When the S(O)–Sc(Hf) complex in monoclinic HfO₂ (charge 0, spin 1/2, on the O site with 3 Hf at a mean 2.08 Å, about C1 symmetry, nucleus: Hf with 6 O at 2.04 to 2.21 Å and 1 S at 2.85 Å, 2.85 Å from the atom with the most spin) is calculated with r²SCAN on HSE06 geometries (remark: this charge is never the stable one), the site spin magnetisation (Voronoi-cell integration) is 0.024 electrons. When Sc(Si) in 4H-SiC (4H polytype, charge 0, spin 1/2, on the quasi-cubic site of Si, about Cs symmetry, nucleus: Si with 4 C at 1.87 to 1.88 Å, 1.87 Å from the atom with the most spin, mean of 3 alike) is calculated with DD-PBE0 on HSE06 geometries, the site spin magnetisation (Voronoi-cell integration) is 0.003 electrons. When Mn(Hf) in hafnon (HfSiO₄) (charge -1, spin 2, about C2v symmetry, nucleus: Mn with 6 O at 1.97 to 2.22 Å, part of the defect and with the most spin) is calculated with r²SCAN on HSE06 geometries, the site spin magnetisation (Voronoi-cell integration) is 3.796 electrons. We ran DD-PBE0 on HSE06 geometries on La on Zr's site next to Y on Hf's site in HfZrO4 (space group Pc) (polar orthorhombic phase, Hf and Zr in alternate (001) planes, charge -1, spin 1/2, about C1 symmetry, nucleus: Y with 7 O at 2.19 to 2.31 Å, part of the defect, 4.5 Å from the atom with the most spin) (remark: this charge is never the stable one) and found that its site spin magnetisation (Voronoi-cell integration) is 0.000 electrons.